At the r2SCAN+rVV10 level, ZrWO4 (P2/c, monoclinic) shows a net spin moment of 0.0 μB per atom. At the r2SCAN level, Ho3Fe2Ni7 (R-3m, rhombohedral) shows a root-mean-square Fermi speed ⟨v_F²⟩^(1/2) of 1.89 10⁵ m/s, a Drude plasma frequency for E ∥ a of 2.18 eV, a b-axis plasma frequency of 2.18 eV and a plasma frequency for light polarized along c of 1.66 eV. At the r2SCAN level, Ba2(O2)F2 (C2/m) shows a net spin moment of 0.0 μB per atom. According to r2SCAN+rVV10, C3O2S2F4 (P21/c) has a modulus of elasticity in shear of 5 GPa and an E of 13 GPa. According to HSE06, Y36Mo5SeO72 (P-1, triclinic) has a theoretical energy band gap of 3.6 eV. At the G₀W₀@r2SCAN (with r2SCAN's spin-orbit coupling added) level, Mg2CdTeSe2 (Cmc21, orthorhombic) shows a theoretical lowest direct G₀W₀ quasiparticle gap including SOC of 3.28 eV and a theoretical G₀W₀+SOC gap difference E_g(direct) − E_g(fundamental) of 0.00 eV. According to r2SCAN+D4, TaSe2 (tantalum(IV) selenide) (P-6m2, hexagonal) has a K_0 of 42 GPa. Measurements on TaSe2 (phase not stated) find a bulk modulus of 44 GPa. According to r2SCAN+rVV10, the (213) facet of BiCu2O4 (I41/a, tetragonal) (remark: may be polar) has a surface energy per unit area of 1.2 J/m^2. At the r2SCAN level, ScCo4Zn8 (I4/mmm, tetragonal) shows a highest magnetic moment on any atom of 1.54 μB, a net magnetization of 0.38 T, an absolute DOS spin polarization at E_F of 6 % and an energy change from FM to the most stable non-FM ordering of 16 meV per magnetic atom. According to HSE06, NdCuOTe (P4/nmm, tetragonal) has a formation energy per atom of -2.0 eV per atom. At the HSE06 level, PbTiO4 (P2/c, monoclinic) shows a formation energy per atom of -2.0 eV per atom. At the r2SCAN level, Co2BeSi (P4/mmm, tetragonal) (elements: metals) shows a minimum anti-site pair energy of -0.34 eV. According to r2SCAN, CaPt4In6 (I-42m, tetragonal) has a ρ_calc of 10.26 g/cm3, an E_compound − E_competing phases of 25 meV/atom, a cohesive energy of 4.24 eV per atom and a density of states at the Fermi energy of 0.45 per eV per atom. At the r2SCAN level, Sr3CrN3 (P63/m, hexagonal) shows a net spin moment of 0.0 μB per atom. At the r2SCAN level, MgHgZn2Se4 (I-42m, tetragonal) (remark: no self-trapped carrier was found) shows an E_ST (hole) of 0.00 eV. At the r2SCAN level, the (11-23) facet of Mg7Ag12Ga (R3m, rhombohedral) shows a surface energy per unit area of 1.0 J/m^2.